Calculated properties

With r2SCAN meta-GGA, we obtain for Ga₂AgSe₄ (space group P4̄2m) a N(E) within ~0.4 eV of E_F of 0.423 states/eV per atom.
Calculations on the Sn₅PbTe₆ (010) surface (space group C2/m) (13.4 Å thick layer) with SCAN+rVV10 yield a CBM depth below vacuum of 4.1 eV.
With r2SCAN+rVV10, we obtain for Ru substituting for Co (next to 6 Co, 2 Pd and 4 Pt) in Co5Pt2Pd (space group I4/mmm) (1 in 20) (remark: doubtful: the cells may differ in a second way, such as a distortion that only some of them made, so their differences needn't come from the stated change) a net magnetic moment of the simulation cell (spin only) of 44.26 μB.
Calculations on Li₂MgSiSe₄ (space group I4̄2m) with PET-OMat-S (machine-learned potential) yield a formation energy per atom of -1.0 eV/atom.